{"compound": "TaAl3", "space_group": "I4/mmm, no. 139", "system": "complex of an interstitial N atom and the Al vacancy (N_i–V_Al), Al vacancy at Wyckoff 2b, D0_22 structure", "method": "LAK + defect scattering theory", "remark": "not checked against measurements; only the initial slope, as a whole at.% may add far less; may not be converged with the cell's size; spin-orbit coupling would change it", "orientationally averaged specific residual resistivity (dilute limit) [μΩ cm per at.%]": 60.2}
{"compound": "Al3Os2", "space_group": "I4/mmm, no. 139", "system": "complex of an interstitial N atom and the Al vacancy (N_i–V_Al), V_Al on the 2a site", "method": "RPBE + defect scattering theory", "remark": "not checked against measurements; spin-orbit coupling would change it; only metastable, as the same atoms are lower as a pair", "orientationally averaged specific residual resistivity (dilute limit) [μΩ cm per at.%]": 77.6}